DFT results

Zn2Ge [Fm-3m] was studied in DFT (LDA), where its density of states within about 0.2 eV of the Fermi level equals 0.204 states/eV per atom, its mean Fermi velocity equals 10.49 10⁵ m/s, its shear modulus (Hill average) equals 14.86 GPa, its Young's modulus (Hill average) equals 41.98 GPa, its elastic constant C11 equals 92.20 GPa and its elastic constant C12 equals 73.63 GPa.
Within B3LYP, In3GaN4 [I-42m] (+3% biaxial strain in the (001) plane) is found to have a calculated smallest direct gap of 1.099 eV.
Within DFT (LDA), trigonal Ge3Si2C [P3m1] (+1% biaxial strain in the (10-10) plane) is found to have a volume of 18.0 Å³/atom.
Hf2Pt2TlSb [I-42d] was studied in PET-OMAD-S (machine-learned potential), where its volume equals 21.1 Å³/atom.
Within PET-MAD-S 1.6 (machine-learned potential), cubic CdNaCs2F6 [Fm-3m] (+3.6% biaxial strain in the (001) plane) (remark: without LO-TO splitting) is found to have a highest zone-center phonon of 444 cm-1.
Within DFT-HSE06, Cd3MgSe4 [R3m] is found to have a formation energy of -0.93 eV/atom.
Cd4SbAsI2 [I-4] was studied in AM05, where its volume equals 35.6 Å³/atom.
monoclinic Au2Y2SO3 [Pm] was studied in SevenNet-0 (machine-learned potential) (remark: doubtful: it relaxed to a cell whose proportions differ from the given one's by over 8%), where its formation energy equals -1.93 eV/atom.
monoclinic Sn2PbHgTe4 [P2/m] was studied in DFT-PBEsol, where its elastic Debye temperature equals 145.2 K.
tetragonal ZnIn3Ca [I4mm] was studied in SevenNet-0 (machine-learned potential), where its lowest optical phonon at the zone centre (negative if imaginary) equals 28.35 cm⁻¹.
HfPt2S3Se3 [Cm] was studied in rVV10, where its volume equals 22.1 Å³/atom.
Measurements on Pb3O4 (P42/mbc) find a band gap of 2.1 eV (n-type). Within DFT-HSE06, orthorhombic Pb3O4 (lead tetroxide) [Pbam] (+4.5% uniaxial strain along [010]) is found to have a calculated band gap of 1.83 eV.
rhombohedral CdGeIn4O8 [R3m] was studied in PBEsol+D3(BJ) (remark: doubtful: the gap is so narrow that the bands may be inverted), where its hole mass (harmonic mean over directions) equals 1.494 m_e.
AlBNSb [Pmm2] was studied in DFT (LDA), where its density of states within about 0.2 eV of the Fermi level equals 0.268 states/eV per atom and its mean Fermi velocity equals 6.837 10⁵ m/s.
GaNbO4 [P21212] was studied in PET-OMAD-S (machine-learned potential), where its shear modulus (Hill average) equals 53.11 GPa, its Young's modulus (Hill average) equals 144.7 GPa, its Poisson's ratio (Hill average) equals 0.363, its longitudinal speed of sound in a polycrystal equals 6.495 km/s, its transverse speed of sound in a polycrystal equals 3.015 km/s and its elastic Debye temperature equals 458.3 K.
MgNbCu4 [F-43m] was studied in DFT-HSE06 (remark: without LO-TO splitting), where its highest zone-center phonon equals 321 cm-1.
Within DFT-PBEsol, orthorhombic Tl2AlIr3Mn3Ta3 [Imm2] is found to have a volume of 15.0 Å³/atom.
tetragonal K2Mg2AsBi [P4mm] was studied in PET-OMat-S (machine-learned potential), where its mean lattice thermal conductivity at 300 K equals 1.484 W/(m K), its lattice thermal conductivity across the c axis at 300 K equals 1.898 W/(m K), its lattice thermal conductivity along the c axis at 300 K equals 0.655 W/(m K) and its mean lattice thermal conductivity at 300 K with a single isotope of each element equals 1.493 W/(m K).
rhombohedral IrCsS2 [R3m] was studied in DFT-r2SCAN (remark: without LO-TO splitting), where its highest zone-center phonon equals 342 cm-1.
Within DFT (LDA), monoclinic RuW2Ta2 [C2/m] is found to have a volume of 15.7 Å³/atom.
tetragonal CoTa2 [I4/mcm] (-3% biaxial strain in the (001) plane, other dimensions held) was studied in DFT-HSE06 (remark: without LO-TO splitting), where its highest zone-center phonon equals 347 cm-1.
cubic CuPt [Pm-3m] was studied in LAK, where its density of states within about 0.2 eV of the Fermi level equals 1.225 states/eV per atom and its mean Fermi velocity equals 2.998 10⁵ m/s.
Within vdW-DF-cx, orthorhombic PtAsTe [Pmn21] is found to have a formation energy of -0.24 eV/atom.
monoclinic GaNi4Nb [C2/m] (+2% biaxial strain in the (010) plane, other dimensions held) was studied in SevenNet-0 (machine-learned potential), where its lowest optical phonon at the zone centre (negative if imaginary) equals 80.94 cm⁻¹.